Simulation summary

Within DFT (LDA), a neutral Te interstitial in Li2PdTeO6 [R3] (40-atom cell, from the pure elements) (remark: doubtful: it includes the strain energy of another functional's geometry) is found to have a defect formation enthalpy ΔH_f of 1.24 eV.

Within r2SCAN+rVV10, a neutral Pd vacancy (site 2 of 2) in CrPtPd6 [P4/mmm] (32-atom cell, from the pure elements) (remark: doubtful: it includes the strain energy of another functional's geometry) is found to have a defect formation enthalpy ΔH_f of 1.51 eV.

Within DFT (r2SCAN), a neutral Sn-site vacancy in Ge3 Sn2 [I4₁] (Sn-rich limit, 30-atom supercell) is found to have a defect formation enthalpy ΔH_f of 2.38 eV.

A neutral Ba vacancy in BaMg4Pd [Pmma] (24-atom cell, from the pure elements) was studied in optB88-vdW (remark: doubtful: it includes the strain energy of another functional's geometry), where its defect formation enthalpy ΔH_f equals 2.02 eV.